formula  system  theory  remark  result
bare W(110) slab  tetrakis(dimethylamido)hafnium adsorbed on a full inhibitor layer of p-toluidine (bound by toluidine → C7H8N* + ½ H2; 2.0 per nm²), less one molecule per cell,, 1.48 nm² periodic slab, gas held at 10 Pa  transition-state theory on rev-vdW-DF2//r²SCAN+rVV10  not checked against measurements; with estimated vibrations  lg θeq for molecular adsorption at 250 °C, with no reactions considered -11.8
amorphous Si3N4 with 4.3 NH2 and 4.3 NH per nm²  MoCl5 adsorbed on a full inhibitor layer of CF3C2H4SH (bound by CF3C2H4SH + NH2* → C3H4SF3* + NH3; 3.4 per nm²), less one molecule per cell,, 1.16 nm² cell, gas at 10 Pa  transition-state theory on HSE06-D3(BJ)//r²SCAN+rVV10  not checked against measurements; one patch of a glass that a learned potential made; the reference layer relaxed to a lower form; the slab has a lower form; with estimated vibrations  lg θeq for molecular adsorption at 400 °C, with no reactions considered -6.1
amorphous SiO₂ surface with an OH density of 4.1 nm⁻²  Mo(CO)6 adsorbed on a full inhibitor layer of butyl(dimethylamino)dimethylsilane (bound by SiMe2(nBu)(NMe2) + H* → SiC6H15* + C2H7N; 2.1 per nm²), 1.45 nm² periodic slab, gas held at 10 Pa  transition-state theory on r²SCAN+rVV10  not checked against measurements; one patch of a glass that a learned potential made; the slab has a lower form; with estimated vibrations  lg θeq for molecular adsorption at 250 °C, with no reactions considered -8.9
bare Mo(110)  bis(ethylcyclopentadienyl)ruthenium adsorbed on a full inhibitor layer of 3-hexyne (bound by hexyne → C6H9* + ½ H2; 3.3 per nm²), 1.54 nm² cell, gas at 10 Pa  transition-state theory on r²SCAN+rVV10  not checked against measurements; with estimated vibrations  lg θeq for molecular adsorption at 250 °C, with no reactions considered -7.4
bare Ru(0001) slab  (cyclopentadienyl)tris(dimethylamido)hafnium adsorbed on a full inhibitor layer of trimethoxy(propyl)silane (bound by Si(nPr)(OMe)3 → SiC6H15O3* + ½ H2; 1.9 per nm²), less one molecule per cell,, 1.57 nm² periodic slab, gas held at 10 Pa  transition-state theory on optB88-vdW//r²SCAN+rVV10  not checked against measurements; with estimated vibrations  lg θeq for molecular adsorption at 250 °C, with no reactions considered -1.6
bare Cu(111)  H2 adsorbed on a full inhibitor layer of pivalic acid (bound by tBuCOOH → C5H9O2* + ½ H2; 3.4 per nm²), 1.48 nm² cell, gas at 10 Pa  transition-state theory on optB88-vdW//r²SCAN+rVV10  r2SCAN+rVV10 missed its lab check on layers' densities and losses  lg θeq for molecular adsorption at 250 °C, with no reactions considered -8.8
TiN (100), bare  tetrakis(dimethylamido)hafnium adsorbed on a full inhibitor layer of 3-hexyne (bound by hexyne → C6H9* + ½ H2; 2.8 per nm²), less one molecule per cell,, 1.78 nm² periodic slab, gas held at 10 Pa  transition-state theory on optB88-vdW//r²SCAN+rVV10  not checked against measurements; its electronic state is in doubt; with estimated vibrations  lg θeq for molecular adsorption at 250 °C, with no reactions considered -4.2
amorphous Al₂O₃ surface with an OH density of 7.2 nm⁻²  trimethylaluminium adsorbed on a full inhibitor layer of bis(dimethylamino)dimethylsilane (bound by SiMe2(NMe2)2 + H* → SiC4H12N* + C2H7N; 1.8 per nm²), less one molecule per cell,, 1.11 nm² periodic slab, gas held at 10 Pa  transition-state theory on HSE06-D3(BJ)//r²SCAN+rVV10  not checked against measurements; one patch of a glass that a learned potential made; the slab has a lower form; with estimated vibrations  lg θeq for molecular adsorption at 250 °C, with no reactions considered 0.0
amorphous HfO₂ surface with an OH density of 6.7 nm⁻²  MoO2Br2 adsorbed, 1.19 nm² periodic slab, gas held at 10 Pa  transition-state theory on ωB97M-V//r²SCAN+rVV10  not checked against measurements; one patch of a glass that a learned potential made  lg θeq for molecular adsorption at 250 °C, with no reactions considered 0.0